DFT (r2SCAN) gives MgO₆Y₂Zr [P2₁/c] an rms displacement of Y along the a axis at 298 K of 0.071 Å, a root-mean-square displacement of yttrium atoms along b at 298 K of 0.064 Å, a r.m.s. amplitude of thermal vibration of Y along the c-axis at T = 298 K of 0.079 Å, an rms displacement of Mg along the a axis at 298 K of 0.070 Å, a root-mean-square displacement of magnesium atoms along b at 298 K of 0.067 Å and a r.m.s. amplitude of thermal vibration of Mg along the c-axis at T = 298 K of 0.069 Å.

r2SCAN+rVV10 gives FRhSe [C2/m] an rms displacement of Rh along the a axis at 298 K of 0.103 Å, a root-mean-square displacement of rhodium atoms along b at 298 K of 0.070 Å, a r.m.s. amplitude of thermal vibration of Rh along the c-axis at T = 298 K of 0.072 Å, an rms displacement of Se along the a axis at 298 K of 0.100 Å, a root-mean-square displacement of selenium atoms along b at 298 K of 0.078 Å and a r.m.s. amplitude of thermal vibration of Se along the c-axis at T = 298 K of 0.087 Å.

DFT (r2SCAN) gives Y2Cu2In [P4/mbm] a r.m.s. amplitude of thermal vibration of Y along the c-axis at T = 298 K of 0.089 Å, a root-mean-square displacement of yttrium perpendicular to the c axis at 298 K of 0.095 Å, a r.m.s. amplitude of thermal vibration of Cu along the c-axis at T = 298 K of 0.109 Å, a root-mean-square displacement of copper perpendicular to the c axis at 298 K of 0.100 Å, a r.m.s. amplitude of thermal vibration of In along the c-axis at T = 298 K of 0.121 Å and a root-mean-square displacement of indium perpendicular to the c axis at 298 K of 0.094 Å.

DFT (r2SCAN) gives SV₄Zr₉ [Cmcm] an rms displacement of Zr along the a axis at 298 K of 0.092 Å, a root-mean-square displacement of zirconium atoms along b at 298 K of 0.098 Å, a r.m.s. amplitude of thermal vibration of Zr along the c-axis at T = 298 K of 0.100 Å, an rms displacement of V along the a axis at 298 K of 0.093 Å, a root-mean-square displacement of vanadium atoms along b at 298 K of 0.093 Å and a r.m.s. amplitude of thermal vibration of V along the c-axis at T = 298 K of 0.091 Å.

DFT (r2SCAN) predicts that AsCaFZn [P4/nmm] has a r.m.s. amplitude of thermal vibration of Ca along the c-axis at T = 298 K of 0.106 Å, a root-mean-square displacement of calcium perpendicular to the c axis at 298 K of 0.098 Å, a r.m.s. amplitude of thermal vibration of Zn along the c-axis at T = 298 K of 0.118 Å, a root-mean-square displacement of zinc perpendicular to the c axis at 298 K of 0.100 Å, a r.m.s. amplitude of thermal vibration of As along the c-axis at T = 298 K of 0.094 Å and a root-mean-square displacement of arsenic perpendicular to the c axis at 298 K of 0.092 Å.

r2SCAN+U gives BF₃Fe₃O₃ [P6₃/m] a r.m.s. amplitude of thermal vibration of F along the c-axis at T = 298 K of 0.095 Å and a root-mean-square displacement of fluorine perpendicular to the c axis at 298 K of 0.109 Å.

r2SCAN+rVV10 predicts that FeRbSe₂ [C2/c] has an rms displacement of Se along the a axis at 298 K of 0.142 Å, a root-mean-square displacement of selenium atoms along b at 298 K of 0.144 Å and a r.m.s. amplitude of thermal vibration of Se along the c-axis at T = 298 K of 0.122 Å.

DFT (r2SCAN) predicts that Mg₇N₆Si [Ibam] has an rms displacement of N along the a axis at 298 K of 0.067 Å, a root-mean-square displacement of nitrogen atoms along b at 298 K of 0.071 Å and a r.m.s. amplitude of thermal vibration of N along the c-axis at T = 298 K of 0.081 Å.

DFT (r2SCAN) predicts that As₄Si₂Sn [P-42m] has a r.m.s. amplitude of thermal vibration of Sn along the c-axis at T = 298 K of 0.088 Å, a root-mean-square displacement of tin perpendicular to the c axis at 298 K of 0.099 Å, a r.m.s. amplitude of thermal vibration of Si along the c-axis at T = 298 K of 0.103 Å, a root-mean-square displacement of silicon perpendicular to the c axis at 298 K of 0.094 Å, a r.m.s. amplitude of thermal vibration of As along the c-axis at T = 298 K of 0.103 Å and a root-mean-square displacement of arsenic perpendicular to the c axis at 298 K of 0.098 Å.

DFT (r2SCAN) gives Cu2Sb-type MnAlGe [P4/nmm] a r.m.s. amplitude of thermal vibration of Mn along the c-axis at T = 298 K of 0.064 Å, a root-mean-square displacement of manganese perpendicular to the c axis at 298 K of 0.072 Å, a r.m.s. amplitude of thermal vibration of Al along the c-axis at T = 298 K of 0.071 Å, a root-mean-square displacement of aluminum perpendicular to the c axis at 298 K of 0.086 Å, a r.m.s. amplitude of thermal vibration of Ge along the c-axis at T = 298 K of 0.067 Å and a root-mean-square displacement of germanium perpendicular to the c axis at 298 K of 0.074 Å.

DFT (r2SCAN) predicts that MgSe₂ [Pnnm] has an rms displacement of Mg along the a axis at 298 K of 0.112 Å, a root-mean-square displacement of magnesium atoms along b at 298 K of 0.109 Å, a r.m.s. amplitude of thermal vibration of Mg along the c-axis at T = 298 K of 0.126 Å, an rms displacement of Se along the a axis at 298 K of 0.091 Å, a root-mean-square displacement of selenium atoms along b at 298 K of 0.095 Å and a r.m.s. amplitude of thermal vibration of Se along the c-axis at T = 298 K of 0.119 Å.

DFT (r2SCAN) gives D8₈ Mn₅Si₃ a r.m.s. amplitude of thermal vibration of Mn along the c-axis at T = 298 K of 0.074 Å, a root-mean-square displacement of manganese perpendicular to the c axis at 298 K of 0.068 Å, a r.m.s. amplitude of thermal vibration of Si along the c-axis at T = 298 K of 0.081 Å and a root-mean-square displacement of silicon perpendicular to the c axis at 298 K of 0.063 Å.

DFT (r2SCAN) gives Mn₂Si₂Y [I4/mmm] a r.m.s. amplitude of thermal vibration of Y along the c-axis at T = 298 K of 0.071 Å, a root-mean-square displacement of yttrium perpendicular to the c axis at 298 K of 0.064 Å, a r.m.s. amplitude of thermal vibration of Mn along the c-axis at T = 298 K of 0.064 Å, a root-mean-square displacement of manganese perpendicular to the c axis at 298 K of 0.063 Å, a r.m.s. amplitude of thermal vibration of Si along the c-axis at T = 298 K of 0.068 Å and a root-mean-square displacement of silicon perpendicular to the c axis at 298 K of 0.069 Å.

r2SCAN+rVV10 gives AgCu₂NbSe₄ [P-42m] a r.m.s. amplitude of thermal vibration of Ag along the c-axis at T = 298 K of 0.101 Å, a root-mean-square displacement of silver perpendicular to the c axis at 298 K of 0.168 Å, a r.m.s. amplitude of thermal vibration of Cu along the c-axis at T = 298 K of 0.145 Å, a root-mean-square displacement of copper perpendicular to the c axis at 298 K of 0.116 Å, a r.m.s. amplitude of thermal vibration of Nb along the c-axis at T = 298 K of 0.093 Å and a root-mean-square displacement of niobium perpendicular to the c axis at 298 K of 0.086 Å.

DFT (r2SCAN) predicts that CuLa₂OP₂ [C2/m] has an rms displacement of P along the a axis at 298 K of 0.079 Å, a root-mean-square displacement of phosphorus atoms along b at 298 K of 0.090 Å, a r.m.s. amplitude of thermal vibration of P along the c-axis at T = 298 K of 0.080 Å, an rms displacement of O along the a axis at 298 K of 0.092 Å, a root-mean-square displacement of oxygen atoms along b at 298 K of 0.081 Å and a r.m.s. amplitude of thermal vibration of O along the c-axis at T = 298 K of 0.084 Å.

r2SCAN+rVV10 gives Cr₃MoSe₈ [Pm] an rms displacement of Se along the a axis at 298 K of 0.086 Å, a root-mean-square displacement of selenium atoms along b at 298 K of 0.085 Å and a r.m.s. amplitude of thermal vibration of Se along the c-axis at T = 298 K of 0.087 Å.